Formula  Case  Theory  Remark  log10 k at 100 °C (high-pressure limit, k in cm³ molecule⁻¹ s⁻¹)  log10 k at 200 °C (high-pressure limit, k in cm³ molecule⁻¹ s⁻¹)  log10 k at 300 °C (high-pressure limit, k in cm³ molecule⁻¹ s⁻¹)  log10 k at 400 °C (high-pressure limit, k in cm³ molecule⁻¹ s⁻¹)
the gas-phase insertion SiH(CH3)3 + SiCl2 → CH3SiH(CH3)SiCl2CH3  -  transition-state theory with Eckart tunneling on PBE0-D3(BJ)//ωB97X-D3(BJ)  the same calculation in ωB97M-V missed its lab check on rates; may be far slower at low pressure  -26.7  -24.3  -22.6  -21.5
the gas-phase protolysis InCl3 + CH3C(O)OH → In(CH3C(O)O)Cl2 + HCl  -  transition-state theory with Eckart tunneling on r2SCAN-D4//ωB97X-D3(BJ)  the same calculation in ωB97M-V missed its lab check on rates; overstated, as the saddle lies below the reactants  -12.1  -12.6  -12.8  -13.0
gas-phase oxidative addition MoHCp(CO)2 + CH3CH2I → MoH(C2H5)CpI(CO)2  -  transition-state theory with Eckart tunneling on r2SCAN-D4//ωB97X-D3(BJ)  the same calculation in ωB97M-V missed its lab check on rates; may be far slower at low pressure; backside and radical paths weren't searched  -17.0  -16.7  -16.5  -16.3
gas-phase reaction Mo(MeCp)(CO)2(NO) + Si(NH2)4 → Mo(NHSi(NH2)3)(CO)2(NO) + MeCpH  second reactant: a molecular model of an amino group; surface modeled: silicon nitride; MeCpH: 1-methylcyclopentadiene  transition-state theory with Eckart tunneling on PBE0-D3(BJ)//ωB97X-D3(BJ) (ωB97X-V for some structures)  not checked against measurements; another of the model's groups binds in the highest saddle, which may lie too low  -28.1  -25.5  -23.9  -22.7
bimolecular gas-phase exchange TaF₅ + GeH₄ → TaHF₄ + GeH₃F  -  transition-state theory with Eckart tunneling on CCSD(T)//ωB97X-D3(BJ)  not checked against measurements; its basis overbinds saddles with such heavy atoms, so the barrier is probably too low  -26.7  -23.7  -21.8  -20.4
gas-phase reaction WCl₄I + HI → WCl₃I₂ + HCl  -  transition-state theory with Eckart tunneling on PBE0-D3(BJ)//ωB97X-D3(BJ)  the same calculation in ωB97M-V missed its lab check on rates; strong spin-orbit coupling is left out  -14.8  -14.5  -14.3  -14.2
bimolecular gas-phase abstraction step O + AlH(CH₃)₂ → AlH(CH₂)(CH₃) + OH  -  transition-state theory with Eckart tunneling on PW6B95-D3(BJ)//ωB97X-D3(BJ)  in ωB97M-V at 300 °C it's limited by collisions, so only an upper bound; overstated, as the saddle lies below the reactants; the pair may be trapped as a complex  -9.2  -9.2  -9.1  -9.1
gas-phase reaction HfFI₃ + HF → HfF₂I₂ + HI  -  transition-state theory with Eckart tunneling on CCSD(T)//ωB97X-D3(BJ)  the same calculation in ωB97M-V missed its lab check on rates; its basis overbinds saddles with such heavy atoms, so the barrier is probably too low  -13.7  -13.5  -13.3  -13.1
the gas-phase ligand exchange RhCl3 + BBr3 → RhBrCl2 + BBr2Cl  -  transition-state theory with Eckart tunneling on PW6B95-D3(BJ)//ωB97X-D3(BJ)  not checked against measurements; in ωB97M-V at 300 °C it's limited by collisions, so only an upper bound; a ground state's spin is unsure; a lower saddle may exist; overstated, as the saddle lies below the reactants  -9.7  -9.6  -9.6  -9.6
bimolecular gas-phase exchange Ta(CH₃O)₅ + SiH₂Cl₂ → Ta(CH₃O)₄Cl + SiH₂ClOCH₃  -  transition-state theory with Eckart tunneling on PBE0-D3(BJ)//ωB97X-D3(BJ)  not checked against measurements; overstated, as the saddle lies below the reactants  -12.4  -13.3  -13.8  -14.2